First-principles data

[MACE-MPA-0 (machine-learned potential)] Na3LiH12Si8O24 (space group P1): bulk modulus = 43 GPa
[r²SCAN] Ag1 Li6 Ni2 (space group C2/m): volume = 13.8 Å³/atom
[HISS] Al2 Cu1 Ni2 Ti1 (space group Amm2): theoretical band gap = 0.00 eV
[r²SCAN] K1 Na2 P1(100) (space group Pmmn), 4.9 Å thick film: electron affinity = 2.11 eV